Simulation summary

Compound & System & Method & Remark & Result \\
\hline
bare Ru(0001) & band of the O-C stretch of CH3 bonded to O (one mode per cell) at the reacting site before the step OMe* → H2C=O* + H* (earlier: OMe is adsorbed alone), 1.0 nm² cell & r2SCAN+rVV10 & not checked against measurements & surface-normal component of the infrared intensity per cell 56 km/mol \\
α-cristobalite SiO2(101) with 4.9 single silanols per nm² & band of the O-H stretch of OH bonded to Hf (one mode per cell) at the reacting site after the step O-Hf(OMe)3* + H2O → O-Hf(OH)(OMe)2* + MeOH (earlier: Hf(OMe)4 monomer binds at O-H and loses OMe as MeOH), 1.6 nm² cell & rev-vdW-DF2 & not checked against measurements; the product may have lower forms & surface-normal component of the infrared intensity per cell 14 km/mol \\
hydroxylated alpha-Al2O3 (0001) carrying 15.3 × 10¹⁴ bridging OH/cm² & band of the antisymmetric C-H stretch of CH3 bonded to Si (6 modes per cell) at the reacting site before the step O-SiMe3* + ZnEt2 → O-ZnEt* + SiMe3Et (earlier: SiMe3(NMe2) binds at O-H and loses NMe2 as HNMe2), cell area 1.4 nm² & DFT (PBEsol) & not checked against measurements & surface-normal component of the infrared intensity per cell 20 km/mol \\
dimerized Si(100) slab (2×1 reconstruction, one terminal H per dimer atom) & band of the bend of CH bonded to two C (the 9th highest in wavenumber of 9 such; one mode per cell) at the reacting site after the step Si-H* + SiPh(OMe)3 → Si-SiPh(OMe)2* + MeOH, cell area 1.2 nm² & rev-vdW-DF2 & not checked against measurements; the product may have lower forms & surface-normal component of the infrared intensity per cell 22 km/mol \\
adsorbate-free bixbyite-structure In2O3(111) & band of the In-O stretch of O bonded to Hf and three In (mixed with the In-O stretch of O bonded to Hf and two In; symmetric Hf-Cl stretch of Cl bonded to Hf; one mode per cell) at the reacting site after the step HfCl4 → HfCl3* + Cl*, cell area 1.8 nm² & DFT (PBEsol) & not checked against measurements; the product may have lower forms; less sure, as it couples to atoms that were held & surface-normal component of the infrared intensity per cell 14 km/mol \\
clean (110) surface of tungsten & band of the twist of CH2 bonded to C and S (mixed with the rock of CH3 bonded to C; one mode per cell) at the reacting site after the step EtSH → SEt* + H* (EtSH dissociates at a bond to H), cell area 1.1 nm² & r2SCAN+rVV10 & not checked against measurements; the product may have lower forms & surface-normal component of the infrared intensity per cell 0.2 km/mol \\
a-InGaZnO4 surface at a coverage of 6.9 OH/nm² & band of the scissor of CH2 bonded to C and Zn (one mode per cell) at the reacting site before the step O-H* + O-ZnEt* → (O)2Zn* + C2H6 (earlier: ZnEt2 binds at O-H and loses Et as C2H6), cell area 1.2 nm² & rev-vdW-DF2 & not checked against measurements; one small patch, and a learned potential made the glass & surface-normal component of the infrared intensity per cell 0.3 km/mol \\
GaN(0001) with 0.75 ML OH and 0.25 ML H2O on the top-layer Ga atoms & band of the Ga-O stretch of OH2 bonded to Ga (mixed with the torsion of OH bonded to Ga; 4 modes per cell), cell area 1.0 nm² & DFT (PBEsol) & not checked against measurements; the slab has an unscreened polarization field; another conformer than in r2SCAN+rVV10; rough, from few k-points & in-plane infrared intensity I_x + I_y per cell 200 km/mol \\
β-Ga2O3(010) with no adsorbed species & band of the umbrella of CH3 bonded to Si (3 modes per cell) at the reacting site after the step SiMe3(NMe2) → SiMe3* + NMe2*, cell area 1.4 nm² & rev-vdW-DF2 & not checked against measurements; the product may have lower forms & surface-normal component of the infrared intensity per cell 13 km/mol \\
clean (110) surface of molybdenum & band of the symmetric C-H stretch of CH3 bonded to N (one mode per cell) at the reacting site after the step SiMe3(NMe2) → SiMe3* + NMe2*, cell area 1.1 nm² & DFT (PBEsol) & not checked against measurements; the product may have lower forms & surface-normal component of the infrared intensity per cell 1.5 km/mol \\
β-Si3N4(0001) with 6.0 NH2 and 6.0 NH per nm² & band of the skeletal bend at CH bonded to two C and Hf (mixed with the bend of CH bonded to two C and Hf; 2 modes per cell) at the reacting site after the step N-H* + Hf(MeCp)2Me(OMe) → N-Hf(MeCp)2(OMe)* + CH4, 1.5 nm² cell & rev-vdW-DF2 & not checked against measurements; the product may have lower forms & surface-normal component of the infrared intensity per cell 13 km/mol \\
hydroxylated m-HfO2(-111) with 2.3 terminal and 2.3 bridging OH groups per nm² & band of the Hf-O stretch of OH bonded to Hf (mixed with the torsion of OH bonded to Hf; one mode per cell) at the reacting site before the step O-H* + GaEt3 → O-GaEt2* + C2H6, cell area 1.3 nm² & r2SCAN+rVV10 & not checked against measurements & surface-normal component of the infrared intensity per cell 2.7 km/mol \\